Computed values

Lu6IrO12 (R-3) by r2SCAN meta-GGA => bulk modulus K 164 GPa
trigonal Li4Ag2PoTe2 (#164) by r2SCAN+D4 => bulk modulus K 34 GPa
Ba2Ir3O9 (I23) by r2SCAN meta-GGA => bulk modulus K 86 GPa
trigonal K2Li2Cu3Ge2C6 (#164) by DFT (PBEsol) => bulk modulus K 70 GPa
orthorhombic Al2SiSeS4 (#44) by r2SCAN meta-GGA => bulk modulus K 37 GPa
Sn3GeO8 (Cmmm) by r2SCAN meta-GGA => bulk modulus K 216 GPa
rhombohedral GaAl4Sb5 (#160) by r2SCAN+rVV10 => bulk modulus K 57 GPa
tetragonal LaNi12 (#139) by r2SCAN meta-GGA => bulk modulus K 156 GPa
monoclinic In4Sn(PF6)4Cl2 (#5) by r2SCAN+rVV10 => bulk modulus K 14 GPa
cubic Ru2BeSi (#225) by r2SCAN meta-GGA => bulk modulus K 269 GPa
tetragonal GaB4N5 (#119) by r2SCAN meta-GGA => bulk modulus K 338 GPa
monoclinic Na2Li2NbO4 (#13) by r2SCAN meta-GGA => bulk modulus K 62 GPa
monoclinic Ag2NiSnO4 (#10) by r2SCAN+U => bulk modulus K 136 GPa
α-Ti2O3 by r2SCAN meta-GGA => bulk modulus K 231 GPa [experiment: bulk modulus = 208 GPa]
Y4N3 (R-3m) by r2SCAN meta-GGA => bulk modulus K 114 GPa
cubic Fe5AlS8 (#216) by DFT (PBEsol) => bulk modulus K 148 GPa
orthorhombic Li2MnSi2O6 (#43) by r2SCAN+U => bulk modulus K 76 GPa
rhombohedral NiMnO2 (#166) by r2SCAN+U => bulk modulus K 185 GPa
hexagonal perovskite Ba5Nb4O15 by r2SCAN meta-GGA => bulk modulus K 122 GPa
Fe2VO5 (C2/c) by r2SCAN+U => bulk modulus K 207 GPa
Na2PdC2 (P-3m1) by r2SCAN meta-GGA => bulk modulus K 49 GPa
tetragonal ZnIn2SnAs4 (#82) by r2SCAN+rVV10 => bulk modulus K 62 GPa
monoclinic Ra4Ba2Hf5TiO18 (#12) by r2SCAN meta-GGA => bulk modulus K 169 GPa
V5S8 (C2/m) by r2SCAN meta-GGA => bulk modulus K 53 GPa
Sr3PbHf4Ge4O20 (C2) by r2SCAN meta-GGA => bulk modulus K 111 GPa
monoclinic TlFeF4 (#11) by r2SCAN+U => bulk modulus K 40 GPa
rhombohedral MgGa2As2S4 (#166) by r2SCAN+rVV10 => bulk modulus K 35 GPa
triclinic WSb2O6 (#2) by r2SCAN meta-GGA => bulk modulus K 54 GPa
triclinic Cs6Ta5ReOCl2F32 (#1) by r2SCAN+rVV10 => bulk modulus K 17 GPa
Zr5Si3B (P63/mcm) by r2SCAN meta-GGA => bulk modulus K 141 GPa
orthorhombic TiWSi4 (#22) by r2SCAN meta-GGA => bulk modulus K 181 GPa
cubic Fe3Sb (#223) by r2SCAN meta-GGA => bulk modulus K 131 GPa